Calculated properties

| formula | system | theory | remark | result |
|---|---|---|---|---|
| (0001) face of beta-Si3N4 carrying 6.0 NH2 sites and 6.0 NH sites per nm² | band of the symmetric N-H stretch of weakly hydrogen-bonded NH2 bonded to Si (7 modes per cell) at the reacting site before the step N-H* + MoF6 → N-MoF5* + HF, 1.5 nm² cell | rev-vdW-DF2 | - | mean bond length ⟨r⟩ of the stretching bonds 1.021 Å |
| otherwise H-covered Si(110) | band of the Si-H stretch of SiH bonded to three Si (2 modes per cell) at the reacting site before the step SiH3* → SiH* + H2(g) (at two bonded surface atoms (Ge-SiH3 and Ge-H)), 1.3 nm² cell | DFT (PBEsol) | - | mean bond length ⟨r⟩ of the stretching bonds 1.508 Å |
| hydroxylated m-HfO2(-111) surface (OH coverage: 2.3 nm⁻² terminal, 2.3 nm⁻² bridging) | band of the Hf-O stretch of OH bonded to Hf (mixed with the torsion of OH bonded to Hf; one mode per cell) at the reacting site before the step O-H* + SiMe3Cl → O-SiMe3* + HCl, 1.3 nm² cell | r2SCAN+rVV10 | - | mean bond length ⟨r⟩ of the stretching bonds 2.037 Å; Cartesian interatomic force constant along the bond 12.6 eV/Å²; contribution of the assigned motion to the band 68 % |
| low-cristobalite SiO2(101) (single-silanol coverage: 4.9 nm⁻²) | band of the antisymmetric C-H stretch of CH3 bonded to C (the lower in wavenumber of 2 such; 2 modes per cell) at the reacting site after the step O-H* + Hf(MeCp)2Me(OMe) → O-Hf(MeCp)2(OMe)* + CH4, 1.6 nm² cell | r2SCAN+rVV10 | the product may have lower forms | mean bond length ⟨r⟩ of the stretching bonds 1.093 Å; Cartesian interatomic force constant along the bond 29.8 eV/Å² |
| hydroxylated α-Al2O3(0001), with 15.3 bridging OH per nm² | band of the C-C stretch of CH bonded to two C and Hf (mixed with the bend of CH bonded to two C and Hf; the 4th highest in wavenumber of 4 such; one mode per cell) at the reacting site after the step O-H* + Hf(MeCp)2Me(OMe) → O-Hf(MeCp)2(OMe)* + CH4, 1.4 nm² cell | r2SCAN+rVV10 | the product may have lower forms | mean bond length ⟨r⟩ of the stretching bonds 1.413 Å; Cartesian interatomic force constant along the bond 29.5 eV/Å²; contribution of the assigned motion to the band 39 % |
| clean GaN(10-10) | band of the N-H stretch of NH bonded to three Ga (one mode per cell) at the reacting site after the step H2O(g) → OH* + H* (at two bonded surface atoms (bare Ga and bare N)), 1.3 nm² cell | r2SCAN+rVV10 | the product may have lower forms | mean bond length ⟨r⟩ of the stretching bonds 1.022 Å; Cartesian interatomic force constant along the bond 39.3 eV/Å² |
| pristine Ru(0001) | band of the C-C stretch of CH bonded to two C and Ru (mixed with the bend of CH bonded to two C and Ru; the highest in wavenumber of 4 such; 2 modes per cell) at the reacting site after the step aniline → NHPh* + H* (aniline dissociates at a bond to H), 1.0 nm² cell | rev-vdW-DF2 | the product may have lower forms | mean bond length ⟨r⟩ of the stretching bonds 1.445 Å |